Computed values

Nb2Rb3S11 (P21/c); HSEsol; formation energy from the elements: -0.96 eV per atom